* Zn$_{2}$Rh$_{3}$V (P4/mmm, No. 123): r²SCAN (remark: metallic, and in good metals electrons carry most of the heat) bulk over shear modulus 2.50, longitudinal sound speed 5.64 km/s, transverse sound speed 2.88 km/s, mean sound speed 3.22 km/s, Debye temperature 404 K, minimum lattice thermal conductivity 1.1 W/(m K)
* Ta5Nb2Co6 (R-3m): r²SCAN computed band gap with spin-orbit coupling 0.00 eV
* CuInF5 (C2/c): r²SCAN+U field gradient Vzz (Cu) -23.1 ×10²¹ V/m², field gradient's asymmetry (Cu) 0.29, quadrupole coupling size (Cu) 123 MHz, highest NQR line (Cu) 62.2 MHz, field gradient Vzz (In) -4.30 ×10²¹ V/m², field gradient's asymmetry (In) 0.73
* NiSeS (P3m1, No. 156): r²SCAN+rVV10 absorption of a small sphere in water (400 to 700 nm) 18 μm²/μm³, absorption of a small sphere in water (700 to 1350 nm) 4.7 μm²/μm³
* Cl6 Cr1 K1 Sc1 (C2/c): r²SCAN+U+rVV10 mean electron effective mass 36.00 m_e
* Ta$_{5}$HfB$_{4}$ (P4/m, No. 83): r²SCAN reflectance (450 nm) 50 %, reflectance (550 nm) 52 %, reflectance (633 nm) 49 %, reflectance (650 nm) 48 %
* WNiMg$_{2}$O$_{6}$ (P2$_{1}$/c, No. 14): HSE sizes of the largest moments within atomic spheres (Ni) 1.70 μB
* AlCrRh$_{2}$ (Fm-3m, No. 225): r²SCAN states at the Fermi level per eV per atom of its element (Rh 4d) 1.11, states at the Fermi level per eV per atom of its element (Cr 3d) 1.69, states at the Fermi level per eV per atom of its element (Al 3p) 0.13
* C$_{17}$H$_{10}$BrNO$_{3}$ (P-1, No. 2): r²SCAN+rVV10 electron density of states mass 5.3 m_e, effective density of conduction states at 300 K 3.1e+20 per cm³, distance to the next conduction band 0.03 eV, hole mass 6.7 m_e, hole density of states mass 7.7 m_e, effective density of valence states at 300 K 5.3e+20 per cm³
* Ni$_{2}$BaSi$_{2}$ (Cmcm, No. 63): r²SCAN states at the Fermi level per eV per atom of its element (Ba 5d) 0.23, states at the Fermi level per eV per atom of its element (Ni 3d) 0.35, states at the Fermi level per eV per atom of its element (Si 3p) 0.24
* Sc$_{3}$CSe (P2$_{1}$/m, No. 11): r²SCAN states at the Fermi level per eV per atom of its element (Sc 3d) 0.61, states at the Fermi level per eV per atom of its element (C 2p) 0.074, states at the Fermi level per eV per atom of its element (Se 4p) 0.043
* Sc$_{4}$CaSe$_{5}$ (C2/m, No. 12): r²SCAN mean Bader basin volume (Ca) 12.9 Å³, mean Bader basin volume (Sc) 11.8 Å³, mean Bader basin volume (Se) 30.7 Å³
* ZnCu$_{2}$Pd$_{9}$ (P4/mmm, No. 123): r²SCAN volume 14 Å³/atom
* V$_{2}$IrTe$_{6}$ (C2/m, No. 12): r²SCAN plasma frequency 1.37 eV, rms Fermi velocity 3.05 ×10⁵ m/s, resistivity times mean free path 86.4 ×10⁻¹⁶ Ω m², lowest plasma frequency 0.57 eV, highest plasma frequency 1.86 eV, resistivity times mean free path along best axis 45.8 ×10⁻¹⁶ Ω m²
* Cm$_{2}$SiO$_{4}$(CO$_{3}$) (P-1, No. 2): r²SCAN computed band gap with spin-orbit coupling 3.70 eV
* Ag6Au5Sb (C2/m): r²SCAN mean Bader charge (Ag) 0.13 e, mean Bader charge (Au) -0.25 e, mean Bader charge (Sb) 0.42 e